{"compound": "SrSe2F10", "space_group": "C2/c", "system": "(100) surface, ending in F over F and Se", "method": "r2SCAN+rVV10", "outer atoms move out from slab middle (F) [Å]": 0.12}